Q: What does N12 give for RhPtAl2 in Cmmm?
A: The volume is 13.7 Å³/atom.

Task: estimate the r2SCAN result for strontium zinc oxide (SrZnO2) in R-3m ((10-10) plane strained biaxially by -2%).
Answer: static permittivity 6.3

Task: estimate the B3LYP result for GdSeF in P4/nmm (keeping the GdSF lattice).
Answer: largest spin moment on one atom 6.856 μB

Q: What does r2SCAN give for Cd2Sn2P3Sb in C2?
A: The lowest optical phonon at the zone centre (negative if imaginary) is 50.76 cm⁻¹.

Q: What does PET-MAD-S 1.6 (machine-learned potential) give for CaAlIn5 in P4/mmm?
A: The lowest optical phonon at the zone centre (negative if imaginary) is 40.43 cm⁻¹.

Task: estimate the r2SCAN result for CdSn2Se2Te in P3m1 (ε_biax = +3% in the (0001) plane, all other strains zero) (remark: without LO-TO splitting).
Answer: top optical phonon 142 cm-1

Q: What does HISS give for Hg3Zn3S2Te4 in P3m1?
A: The computed band gap is 0.35 eV.

Q: What does HSE06 give for LaYTl2S4 in P2/m ((001) plane strained biaxially by +0.8%)?
A: The computed smallest direct gap is 2.627 eV.